Computed values

HSE06 on r2SCAN geometries gives an O atom (bonded to 2 Ga and 1 Zn; 2.73 Å from the defect) at an O vacancy (charge +2; the missing O was bonded to 1 In, 1 Ga and 1 Zn; nearest metals Zn at 1.7 Å, In at 2.3 Å, Ga at 2.3 Å, Ga at 3.3 Å and Zn at 3.5 Å) in amorphous InGaZnO4 of low density (4.75 g/cm³) (remark: such values missed their lab check; a learned potential made the glass; the sign means little, as η is near 1) a quadrupole coupling C_Q of ¹⁷O of -5.36 MHz.
scalar-relativistic CCSD(T) gives a free pair of neutral helium and cobalt atoms (lowest-energy spin-unrestricted solution found) (remark: unlike r2SCAN's) a net number of unpaired spins (1.4 Å apart) of 1.
DFT (PBEsol) predicts that interstitial N at the ⟨100⟩ edge dislocation in Mo (Im-3m) (Burgers vector ⟨100⟩, line along ⟨011⟩, glide plane (011), one defect per 8.9 Å of line) has a distance from N to its nearest atom (in the bulk) of 1.94 Å and a Löwdin charge of N (in the bulk) of -0.64 e.
harmonic transition-state theory on rev-vdW-DF2 predicts that the elementary step HCN* → CN* + H* at the N/Ti-terminated (100) surface of TiN (remark: this method missed its lab check on barriers) has a log10 of the forward rate constant in s⁻¹ (200 °C) of 6.9, a log10 of the forward rate constant in s⁻¹ (300 °C) of 8.2, a log10 of the forward rate constant in s⁻¹ (400 °C) of 9.1, a log10 of the backward rate constant in s⁻¹ (300 °C, per site at unit coverages) of 6.7 and a log10 of the reaction probability per collision from the gas (300 °C) of -2.9.
transition-state theory on PBEsol with r2SCAN+rVV10's prefactor predicts that a single Ru adatom on a 1-ML pseudomorphic Nb overlayer on W(110) (remark: not checked against measurements; the added element's arrangement is assumed) has a rate per path of hopping in the easiest direction (25 °C) of 33 s⁻¹, a rate per path of hopping in the easiest direction (100 °C) of 4800 s⁻¹, a rate per path of hopping in the easiest direction (250 °C) of 1.4e+06 s⁻¹ and a rate per path of hopping in the easiest direction (400 °C) of 3.2e+07 s⁻¹.
rev-vdW-DF2 predicts that a single Ir adatom on bare tetragonal W2N(001), of the β-Mo2N type (remark: the same calculation in r2SCAN+rVV10 missed its lab check on metal adatoms; the surface is metastable, as it has a lower form; one such structure, met by chance) has an adsorption energy from the free atom, once it has entered or rearranged the surface of -7.492 eV.
r2SCAN on r2SCAN+rVV10 geometries gives an F atom (in F3S; bonded to S; one of 3 alike) of reacted SF4 (split into F3S (on Ru) and F (on Ru)) on Ru(0001) slab with an ordered (2×2) overlayer of O adatoms in threefold hcp positions (¼ monolayer) (adsorbed at a surface density of 0.99 × 10¹⁴ per cm²) (remark: other products may be lower) a Bader charge of F (ground state) of -0.67 e, a Bader charge of F (with the core hole, counting its charge) of 0.00 e and an adsorbate's gain of Bader electrons with the core hole (which overstates the charge transfer) of 0.74.
one-shot HSE06 on r2SCAN+rVV10 orbitals and geometries gives a (001)-oriented freestanding β-Ga2O3 (C2/m) film 6 cation layers thick (indexed with a = 12.2 Å, b = 3.0 Å, c = 5.8 Å, (2×1) slab, each surface with 5 adsorbed H2O per 37 Å²) (remark: not checked against measurements) an energy relative to the bulk β (C2/m) phase and free H2O at 0 K of -169.6 meV per cation.
RPBE//r2SCAN+rVV10 gives the ligand transfer F* + AlCl(CH3)2 → Cl* + AlF(CH3)2, which hands Cl to a top Zr atom (originally bonded to 6 F; already with 1 Cl in place of as many F) on (100) surface of β-ZrF4 (lateral cell area of 1.54 nm²) (remark: r2SCAN+rVV10 missed its lab check on barriers; a higher saddle may lie on the way; a lower path may exist) an activation barrier (from the adsorbed state) of 0.71 eV, a transition-state energy (relative to the separated reactants) of 0.37 eV, a reverse barrier (from the adsorbed products) of 0.49 eV and an overall barrier (largest rise from any state to a later one, desorption included) of 1.11 eV.
r2SCAN meta-GGA gives a V_O complex with 2 N replacing 2 neighboring O, near the a-Al2O3/a-InGaZn4O7 interface (distance from interface 1 into the amorphous Al2O3: 0.1 Å) (remark: one site in one model; the defect moves or rebonds away from this site; includes a wider rearrangement of the stack; the same calculation in HSE06 missed its lab check) a transition level above valence band of amorphous InGaZn4O7 (+3/0) of 1.04 eV.
transition-state theory on rev-vdW-DF2//r2SCAN+rVV10 predicts that the reaction N-[C2H6ClSi]* + Hf(NMe2)4 → N-Hf(NMe2)3* + [C2H6ClSi]NMe2 (Hf(NMe2)4 = tetrakis(dimethylamido)hafnium) at a full inhibitor layer of dichlorodimethylsilane (bound by SiMe2Cl2 + H* → SiC2H6Cl* + HCl; 2.6 per nm²), less one molecule per cell, on a-Si3N4 surface bearing 4.3 NH2 groups and 4.3 NH groups per nm² (in-plane cell area 1.16 nm², pressure of the gas 10 Pa) (remark: not checked against measurements; a higher saddle may lie on the way; an unconfirmed saddle; its edge-sharing tetrahedra may be unusually reactive; one patch of a glass that a learned potential made; the slab has a lower form; with estimated vibrations) has a log10 of the net rate per site in s⁻¹, ignoring competing reactions (150 °C) of -33.7, a log10 of the net rate per site in s⁻¹, ignoring competing reactions (250 °C) of -28.5 and a log10 of the net rate per site in s⁻¹, ignoring competing reactions (350 °C) of -24.9.
transition-state theory on ωB97M-V//r2SCAN+rVV10 predicts that the reaction Ru(tmm)(CO)3 → Ru(tmm)(CO)2* + CO (Ru(tmm)(CO)3 = tricarbonyl(trimethylenemethane)ruthenium) at a full inhibitor layer of bis(dimethylamino)dimethylsilane (bound by SiMe2(NMe2)2 + H* → SiC4H12N* + C2H7N; 1.7 per nm²), less one molecule per cell, on non-crystalline HfO2 with 6.7 surface OH groups per square nanometer (in-plane cell area 1.19 nm², pressure of the gas 10 Pa) (remark: not checked against measurements; a spectator ligand has slipped on or left its metal; one patch of a glass that a learned potential made; with estimated vibrations) has a log10 of the net rate per site in s⁻¹, ignoring competing reactions (150 °C) of -9.5, a log10 of the net rate per site in s⁻¹, ignoring competing reactions (250 °C) of -7.7 and a log10 of the net rate per site in s⁻¹, ignoring competing reactions (350 °C) of -6.4.
r2SCAN-D4//ωB97X-D3(BJ) gives Cl⁻ formation from gaseous RhF2Cl by electron-induced ion-pair dissociation, leaving RhF2⁺ (remark: not checked against measurements) a thermochemical threshold energy at 0 K of 9.49 eV.
scalar-relativistic ωB97M-V gives a free pair of neutral boron and lanthanum atoms (pair energy minus the sum of the isolated-atom energies, lowest state found) (remark: not checked against measurements) an interaction energy (1 Å apart) of 54.59 eV, an interaction energy (1.1 Å apart) of 33.78 eV, an interaction energy (1.2 Å apart) of 20.30 eV, an interaction energy (1.3 Å apart) of 11.82 eV, an interaction energy (1.4 Å apart) of 6.563 eV and an interaction energy (1.5 Å apart) of 3.214 eV.
PBEsol ΔSCF on r2SCAN+rVV10 geometries gives an O atom (in O2S; bonded to S, and to Si of the surface) of reacted SO2 (inserted into a surface Si-Si bond) on Si(100)-(2×1), with one H on each dimer atom (coverage 0.85 per nm²) (remark: not checked against measurements; other products may be lower) a core-level O 1s binding-energy shift (relative to O bonded to S in gaseous SO2) of -3.58 eV.
harmonic transition-state theory on r2SCAN+rVV10//rev-vdW-DF2 gives the reaction H2* → 2 H* on Al/Ni-terminated NiAl(110) precovered with 7.5 Cl per nm² (simulation cell of 0.94 nm² in the surface plane) (remark: the same calculation in rev-vdW-DF2 missed its lab check on clean surfaces' barriers) a log10 of the forward rate constant in s⁻¹ (200 °C) of 13.0, a log10 of the forward rate constant in s⁻¹ (300 °C) of 13.1, a log10 of the forward rate constant in s⁻¹ (400 °C) of 13.1, a log10 of the backward rate constant in s⁻¹ (300 °C, per site at unit coverages) of 7.5 and a log10 of the reaction probability per collision from the gas (300 °C, if the layer doesn't block it) of 0.0.
r2SCAN+rVV10 predicts that a single GeSe sheet adopting the SnS crystal structure (+4% zigzag strain, transverse lattice parameter fixed, optimized from a polar starting geometry) (remark: not checked against measurements) has a lattice constant along the armchair axis of 4.616 Å, a lattice constant along the zigzag axis of 3.923 Å, a thickness between its outer atomic planes of 2.57 Å, a polar displacement of the metals along the armchair axis of 0.600 Å, an in-plane 2D polarization of 455 pC/m and an effective charge of a metal atom over its polar displacement of 4.3 e.
r2SCAN meta-GGA predicts that Li-Ga co-doped wurtzite ZnO with 25% Li and 25% Ga on the cation sites (fully relaxed Zn24Li12Ga12O48 supercell, one special quasi-random structure) (remark: the same calculation in r2SCAN+rVV10 missed its lab check) has an optical permittivity perpendicular to c of 3.78 and an optical permittivity along c of 3.85.
r2SCAN meta-GGA gives heavily doped SiGe (F-43m) with 1.56% substitution of Ge by Ga ([Ga] = 3.7×10²⁰ cm⁻³) (ordered alloy supercell, periodic charge-neutral doping, pristine r2SCAN lattice constants) (remark: the same calculation in HSE06 missed its lab check) a change from spin-orbit coupling in the optical effective mass (undoped host with as many holes in rigid bands) of 14 %.
ωB97M-V//ωB97X-D3(BJ) predicts that the abstraction reaction SiH2Cl2 + SiCl3 → SiH2Cl + SiCl4 in the gas phase has a Eckart tunneling factor at the highest transition state (100 °C) of 1.1, a Eckart tunneling factor at the highest transition state (200 °C) of 1.1, a Eckart tunneling factor at the highest transition state (300 °C) of 1.1 and a Eckart tunneling factor at the highest transition state (400 °C) of 1.
PBE0-D3(BJ)//ωB97X-D3(BJ) predicts that the gas-phase dissociation Si(nPr)(OMe) → Si(OMe) + nPr (remark: not checked against measurements) has a bond dissociation energy at 0 K of 2.85 eV.
r2SCAN meta-GGA predicts that D022 Al3V (I4/mmm) (r²SCAN geometry) has a ballistic conductance per area (across the (001) plane) of 0.0995 ×10¹⁵ S/m², a ballistic conductance per area (across the (100) plane) of 0.0720 ×10¹⁵ S/m², a ballistic conductance per area (across the (110) plane) of 0.0690 ×10¹⁵ S/m², a ballistic conductance per area (across the (101) plane) of 0.0799 ×10¹⁵ S/m² and a ballistic conductance per area (across the (111) plane) of 0.0748 ×10¹⁵ S/m².
LAK gives Nb3Si (I-4) (r2SCAN structure) a product ρλ of resistivity and mean free path (constant mean free path, along a) of 30.5 ×10⁻¹⁶ Ω m², a product ρλ of resistivity and mean free path (constant mean free path, along c) of 52.7 ×10⁻¹⁶ Ω m² and a product ρλ of resistivity and mean free path (constant mean free path, from the conductivity's mean over directions) of 35.5 ×10⁻¹⁶ Ω m².
r2SCAN with semicore states gives an O atom (bonded to 3 Ga and 1 Zn at 1.91 to 2.11 Å) in amorphous multicomponent oxide with In, Ga and Zn cations in a mole ratio of 2:3:1 (pristine, quenched model 1) (remark: such values missed their lab check; a learned potential made the glass) a quadrupole coupling C_Q of ¹⁷O of 2.38 MHz.
DFT (PBEsol) predicts that adsorbed W cluster of size n = 2 on an isolated MoS2 monolayer with a 1/16 fraction of S vacancies in its top S plane (lowest-lying isomer found, unreacted with the support) (remark: the same calculation in r2SCAN+rVV10 missed its lab check; each separated part has a vacancy of its own; rests on an intact structure that is metastable against reacting with the surface; the flat form isn't level) has a binding energy per atom against isolated adatoms (positive if bound) of 0.35 eV and an energy to detach one atom as an isolated adatom of 0.70 eV.
HSE06 on r2SCAN geometries gives an In atom (bonded to 5 O; 3.66 Å from the defect) at interstitial H (charge +1; as a hydroxyl; nearest metals In at 2.6 Å, Ga at 2.6 Å, In at 2.7 Å, Ga at 2.8 Å and In at 2.8 Å) in amorphous multicomponent oxide with In, Ga and Zn cations in a mole ratio of 2:1:1 (remark: such values missed their lab check, which had only other elements; a learned potential made the glass) a quadrupole coupling C_Q of ¹¹⁵In of -135 MHz.
CCSD(T)//ωB97X-D3(BJ) predicts that e + MoF2 → F + MoF+ + 2e (dissociative ionization, gas phase) (remark: not checked against measurements) has a thermochemical threshold energy at 0 K of 13.27 eV.
RPBE predicts that CsCl-type TiRh (remark: not checked against measurements; the lattice has imaginary phonons at 295 K in one or more functionals) has a Fermi surface area summed over both spins of 55.5 Å⁻², a mean Fermi velocity of 3.92 ×10⁵ m/s and a density of states at the Fermi level of 1.48 states/(eV atom).
r2SCAN meta-GGA predicts that a free-standing 0.64 nm diameter [100] nanowire of orthorhombic platinum silicide PtSi (Pnma) (modeled as a periodic Pt6Si6 cell of 12 atoms) (remark: this method missed its lab check on elements' work functions; partly reconstructed from the ideal cut; counted from a Fermi level inside its gap) has a work function of 4.71 eV.
HSE06 hybrid DFT gives Cu2TiAl (Fm-3m) (remark: not checked against measurements) a ballistic conductance per area (across the (001) plane) of 0.601 ×10¹⁵ S/m², a ballistic conductance per area (across the (110) plane) of 0.643 ×10¹⁵ S/m², a ballistic conductance per area (across the (111) plane) of 0.687 ×10¹⁵ S/m² and a ballistic conductance per area (mean over all planes) of 0.651 ×10¹⁵ S/m².
transition-state theory on optB88-vdW//r2SCAN+rVV10 gives the reaction RuO4 → RuO3* + O* at a full inhibitor layer of aniline (bound by aniline → C6H6N* + ½ H2; 5.4 per nm²) on clean Cu(111) surface (in-plane cell area 1.48 nm², pressure of the gas 10 Pa) (remark: not checked against measurements; from a constrained structure, not a true saddle; the top may be a constrained point on the way into the layer; with estimated vibrations) a log10 of the rate constant of the reaction from the adsorbed state in s⁻¹ (250 °C) of -24.9.
rev-vdW-DF2 predicts that a 6-atom Re cluster on monolayer WSe2 (unreacted with the surface) (remark: the same calculation in r2SCAN+rVV10 missed its lab check) has an energy of the heaped or upright form less the flat-lying form of -2.92 eV.